* Ni3Pt5Si4 (space group I-42m), ordered, space group I-42m, 75% unlike pairs: DFT (LDA) (remark: doubtful: it includes the strain energy of another functional's geometry) energy of formation -0.65 eV/atom
* Cl3KMn (space group Pm-3m): DFT-HSE06 volume 25.6 Å³/atom
* SrMgZn2In2 (space group P-3m1): DFT-HSE06 density of states within about 0.2 eV of the Fermi level 0.329 states/eV per atom
* Cd3Se5TeZn3 (space group P3m1), ε_biax = +0.8% in the (0001) plane: Stillinger-Weber (force field) volume 26.3 Å³/atom
* K2O9Ti4 (space group C2/m): DFT-r2SCAN volume 13.3 Å³/atom
* KPb2Rb3Zn2 (space group Pm), ε_biax = -1.5% in the (001) plane: DFT-HSE06 calculated band gap 0.54 eV
* Ge2Li (space group R-3m): DFT-r2SCAN (remark: doubtful) lattice constant c 13.33 Å, shortest distance from Li to its first shell of neighbours 2.725 Å, longest distance from Li to its first shell of neighbours 2.842 Å
* RhCu2 (space group Cmcm): DFT-PBEsol elastic Debye temperature 353.0 K
* Ag2Au8NbV (space group P4/mmm): DFT (LDA) (remark: doubtful: it includes the strain energy of another functional's geometry) energy of formation -0.06 eV/atom
* C4H5N3O2 (space group P1), uniaxial strain ∥ [100]: +3%, transverse dimensions constant: rVV10 (remark: doubtful) mean electron mass 2.66 m_e
* MgSb4Sn2Zn (space group I-4): AM05 (remark: doubtful: it includes the strain energy of another functional's geometry) energy of formation -0.06 eV/atom
* full-Heusler Cu2MnSn, up-up-down-down spin configuration: DFT (LDA) (remark: doubtful) energy relative to the parallel start 56.77 meV per Mn atom
* CoGeRe (space group P-62m): MS-PBEl calculated band gap 0.00 eV
* MnAl2Ga (space group P63/mmc), spins parallel: WC net moment 0.31 μB/atom
* GeSSe5Sn2 (space group P3m1): DFT-HSE06 calculated band gap 0.65 eV
* Cd3MgS2SeTe (space group Pm), fixed MgZn3S2TeSe cell: SCAN+rVV10 calculated smallest direct gap 1.321 eV
* CoFe4Ni2 (space group Fmm2): DFT-PBEsol lowest optical phonon at the zone centre (negative if imaginary) -53.45 cm⁻¹
* Ti2S3 (space group R-3), -1.5% uniaxial strain along [11-20]: GFN1-xTB (tight binding) (remark: doubtful: it relaxed to a cell whose proportions differ from the given one's by over 8%) volume 17.7 Å³/atom
* InAl6P6Sb (space group R3m): DFT-PBEsol energy of formation -0.41 eV/atom
* Co2Fe4MnPd (space group P4/mmm): PBEsol+DMFT largest lasting moment of a d shell in the paramagnet 3.187 μB, largest instantaneous moment of a d shell 3.454 μB
* CaO3Zr (space group I4/mcm), fixed SrZrO3 cell: HSE06+BSE binding energy of the lowest direct exciton 0.480 eV, refractive index at 589 nm with excitons 2.183; vs experimental value: unstrained CaO3Zr (orthorhombic perovskite, Pnma): refractive index 2.05 (at 589 nm, least principal value)
* AgTi2 (space group Cmmm): HISS density of states within about 0.4 eV of the Fermi level 0.488 states/eV per atom, spin polarisation near the Fermi level -0.82 %, largest spin moment on one atom 1.299 μB
* GePdSi (space group P4/nmm): DFT-PBEsol density of states within about 0.2 eV of the Fermi level 0.324 states/eV per atom
* Co3AuSn6 (space group R-3m): vdW-DF-C09 (remark: doubtful: it includes the strain energy of another functional's geometry) energy of formation -0.01 eV/atom